Calculated properties

crystal & symmetry & system & theory & remark & result \\
\hline
Ir (iridium) & Fm-3m & (111) cleavage with Ca replacing Ir atoms at the fracture plane, Γ_Ca = 3.91 nm⁻² (1 per 4 primitive 2D cells), cell charge q = 0, cleaved between atomic planes spaced by 2.22 Å & PBEsol on rescaled r²SCAN geometries & the same calculation in r2SCAN missed its lab check & relaxed ΔW_sep per Ca atom (bulk-to-surface E_seg, negative if embrittling) -2.13 eV; relaxed (W_sep − W_sep,pure)/W_sep,pure -25.2 % \\
non-crystalline In–Ga–Zn oxide with [In]:[Ga]:[Zn] = 3:2:1 & - & Zn atom (bonded to 4 O; 2.95 Å from the defect) at interstitial H (charge -1; as a hydroxyl; nearest metals Ga at 2.4 Å, In at 2.8 Å, Zn at 2.9 Å, Zn at 3.0 Å and Ga at 3.6 Å) & HSE06 on r²SCAN geometries & such values missed their lab check; a learned potential made the glass; it may ionize in a larger cell; metals trap two of the electrons, and in HSE06 such forms are almost never as stable as charge +1; includes a lasting rearrangement of the glass & nuclear quadrupole coupling constant C_Q of ⁶⁷Zn 26.6 MHz \\
interstitial Ta atom in OSG (SiCOH) with two methyl groups per three Si atoms & - & energetically preferred site of each cell, arithmetic mean over cells & r²SCAN+rVV10 on r²SCAN geometries & not checked against measurements; the glass is a bond-switching model & ε(+2/+1) − E_v 1.52 eV; ε(+1/0) − E_v 3.40 eV \\
substitutional zinc (Zn_Al) near the interface in an amorphous Al2O3-on-InGaZnO4 stack, both layers amorphous & - & 2.0 Å from interface 2 in a-Al2O3, coordinated by 4 O & hybrid DFT (HSE06) & one site in one model; this method missed its lab check & isotropic hyperfine coupling constant A_iso of the 17O nucleus with the most spin density, charge state 0 -48.4 MHz \\
near-interface V_O–F defect in an a-SiO2/ML MoS2 stack & - & 1.8 Å into the a-SiO2 from interface 1 & HISS & one site in one model; includes a wider rearrangement of the stack; not checked against measurements & binding energy E_b referenced to an isolated F atom, positive for a bound state, with the defect charge unchanged at +1 7.02 eV; binding energy E_b referenced to an isolated F atom, positive for a bound state, with the defect charge unchanged at 0 4.73 eV; energy released on binding a free F atom, Fermi level at the valence band maximum of monolayer MoS2 5.84 eV; passivation energy relative to a free F atom (positive for binding), mid-gap Fermi level of monolayer MoS2 5.51 eV; E_bind (free F atom reference, >0 = bound), E_F = E_CBM of single-layer MoS2 4.73 eV \\
PtAl2 & Fm-3m & Sb migration by the vacancy mechanism, on Al's site, paired with a vacancy of Al & RPBE on r²SCAN geometries & not checked against measurements; activation energies built on it missed their lab check & 3D migration barrier 1.21 eV; highest saddle-point energy for solute jumps, relative to the most stable solute–vacancy pair 1.21 eV \\
Ti(OiPr)4 adsorbed on bare wurtzite ZnO(10-10) & - & intact molecule, surface coverage 0.54 nm^-2 & r²SCAN+rVV10 & - & sum of the net atomic Bader charges over the adsorbate 0.01 e; adsorption-induced vacuum level shift -0.71 eV \\
AlN (aluminium nitride) & - & substitutional Ca on the Al site neighboring substitutional Ca on the Al site, charge -1, spin 1/2, about Cs symmetry, nucleus: Ca with 5 N at 2.17 to 2.81 Å, part of the defect, 2.27 Å from the atom with the most spin & r²SCAN on HSE06 geometries & - & quadrupole coupling constant e²qQ/h of ⁴³Ca -3.72 MHz; net spin within the atom's Voronoi cell 0.010 electrons \\
gas-phase protonolysis TS for TiBr4 + CH3SH → Ti(CH3S)Br3 + HBr & - & singlet PES & ωB97X-D3(BJ) & - & bond-breaking Ti···Br distance 2.92 angstrom; Ti-Br Mayer bond order (breaking bond) 0.42; bond-breaking H···S distance 1.81 angstrom; H-S Mayer bond order (breaking bond) 0.27; Ti-S distance (forming bond) 2.34 angstrom; Mayer bond order of the developing titanium–sulfur bond 0.98 \\
amorphous Ga-Zn-O with Ga:Zn = 5:1 & - & O atom (bonded to 3 Ga; 3.08 Å from the defect) at interstitial H (charge -1; as H on metal; nearest metals Ga at 1.5 Å, Ga at 2.4 Å, Ga at 2.6 Å, Ga at 3.0 Å and Ga at 3.1 Å) & DFT (r2SCAN) & not checked against measurements; a learned potential made the glass; usually not the lowest form at this charge; without the cell's charged background, about 0.2 eV higher per unit of positive charge; with the core hole its sign may differ & initial-state oxygen 1s core-electron binding energy minus its mean value in the film without defects -0.10 eV; initial-state chemical shift of the O 1s XPS binding energy from the same atom's defect-free value 0.07 eV \\
Sb on Si's site with added H near the interface of nitrided SiO2 on the polar faces of 4H-SiC & - & d = 3.1 Å into 4H-SiC, interface 1, 4H-SiC (0001) (Si face)/nitrided SiO2 & HISS & one site in one model; its depth differs with its charge; not checked against measurements & passivation energy (negative if exothermic) relative to molecular H2, for E_F at the 4H-SiC mid-gap 0.09 eV \\
[Hg(HSO4)(H2O)5]⁺ in aqueous solution & - & octahedral, singlet, ligand bound by 1 sulfuryl O, protonated at sulfuryl O; ligand, in any protonation state: sulfate & B3LYP-D4/C-PCM with no outer waters & - & max. harmonic vib. freq. 3816 1/cm \\
(101)-oriented alpha-cristobalite SiO2 with 4.9 Q3 Si-OH surface sites per nm² & - & band of the umbrella of CH3 bonded to O (2 modes per cell) at the reacting site after the step O-Hf(OMe)3* → O-HfH(OMe)2* + H2C=O (earlier: Hf(OMe)4 monomer binds at O-H and loses OMe as MeOH), lateral cell size 1.6 nm² & r²SCAN+rVV10 & such values missed their lab check in r2SCAN+rVV10; the product may have lower forms & intensity-weighted average harmonic wavenumber 1467 1/cm; harmonic frequency ω of the deuterated analog (D for H) 1092 1/cm \\
Zr at the symmetric [1-100] tilt grain boundary with (11-22) boundary plane in hcp Ru & - & one solute per 0.95 nm² of GB, occupying the Ru site that is most compressed & DFT (r2SCAN) & this method missed its lab check & solute segregation energy, referenced to a substitutional site in bulk Ru (negative values favour segregation) -0.03 eV \\
OH-terminated m-HfO2(-111) (terminal OH: 2.3 nm⁻², bridging OH: 2.3 nm⁻²) & - & surface O atom (bonded to 3 Hf, and to W of the adsorbate; 1.0 Å below the adsorbate-free surface's top heavy atom) beside intact adsorbed W(NtBu)2(NMe2)2, surface coverage 0.57 nm⁻² & HSE06 ΔSCF on r²SCAN+rVV10 geometries & its lab check passed, but had no case like this; at best metastable, as a reacted form is lower & O 1s core ionization energy (relative to the vacuum level of the surface with no adsorbate, calibrated using one experimental peak) 535.21 eV; O 1s core-level shift with respect to the substrate line 0.01 eV \\
P42/nmc tetragonal Hf0.5Zr0.5O2:(Sc,Cl), Sc on 6.25% of cation sites, Cl on 3.12% of anion sites & - & fully relaxed Hf15Zr15Sc2O62Cl2 supercell, one special quasi-random structure & DFT (r2SCAN) & the same calculation in r2SCAN+rVV10 missed its lab check; the tetragonal cell is distorted, and is tetragonal only on average & ⟨ε^S⟩, static relative permittivity 32.5; lowest principal low-frequency permittivity at constant strain, electronic plus ionic 20.1; intermediate principal static dielectric constant at constant strain 37.0; highest principal static k value at fixed strain 40.3 \\